Simulation summary

Within RPBE//r2SCAN+rVV10, the etch step (*O)SiF3 + HCOOH(g) → *OH + SiF3(OCHO)(g) (HCOOH breaking the last Si-O back bond; once the site has reacted with 2 HF) on amorphous SiO2 surface with a coverage of 4.1 OH/nm² (scission of the 1.60 Å bond at the Si with starting bonds Si-F 1.56, 1.57, 1.57 Å and Si-O 1.60 Å, in-plane cell area 1.45 nm²) (remark: not checked against measurements; a better way to the gas may need less; one patch of a glass that a learned potential made; one site of one small amorphous model; the surface is metastable, as it has a lower form) is found to have a desorption energy of the gaseous product of -0.25 eV.
Within rev-vdW-DF2//r2SCAN+rVV10, the reaction SiH4(g) + Cl* → H* + SiH3Cl(g) (exchange with a surface group; the two bonds swap partners) at a surface Ge atom next to Si on chlorine-covered silicon (001) 2×1 surface (A = 2.36 nm² per surface cell) (remark: not checked against measurements; includes a rearrangement after desorption; other bonds change too) is found to have a desorption energy of the gaseous product of -0.12 eV.